amorphous Al2O3 with 7.2 OH per nm², reaction O-H* + GaCl3 → O-GaCl2* + HCl at a full inhibitor layer of aniline (bound by aniline + OH* → C6H6N* + H2O; 4.5 per nm²), 1.11 nm² cell, gas at 10 Pa by transition-state theory on rev-vdW-DF2//r2SCAN+rVV10 (remark: not checked against measurements; from a constrained structure, not a true saddle; one patch of a glass that a learned potential made; the slab has a lower form; the top may be a constrained point on the way into the layer; with estimated vibrations) -> Arrhenius E_a of the reaction from the adsorbed state at 250 °C 1.65 eV, log10[k(250 °C)/s⁻¹] for the adsorbed precursor state reacting -2.8, log10(k_rev/s⁻¹) at 250 °C 2.5, log10 of the reaction probability at 250 °C -18.0
amorphous MoO3 with 4.1 OH per nm² (a model of molybdenum's native oxide), carrying the product of O-H* + Mo(NtBu)2(NMe2)2 → O-Mo(NtBu)2(NMe2)* + HNMe2, reaction Mo(NtBu)2(NMe2)* + H2 → MoH(NtBu)2* + HNMe2, in-plane cell area 1.46 nm², pressure of the gas 10 Pa by transition-state theory on r2SCAN+rVV10 (remark: not checked against measurements; from a constrained structure, not a true saddle; one patch of a glass that a learned potential made; with estimated vibrations) -> Arrhenius E_a of the reaction from the adsorbed state at 250 °C 1.00 eV, log10 of the frequency factor for reaction of the adsorbed molecule in s⁻¹ at 250 °C 12.0, log10[k(250 °C)/s⁻¹] for the adsorbed precursor state reacting 2.3, log10 of the reaction probability at 250 °C -10.6